Crystal  Space group  System  Method  Calculated E_gap [eV]
NbMoSeTe3  No. 187  uniaxially strained by -2.25% along [1-100], zero transverse strain  BEEF-vdW  0.00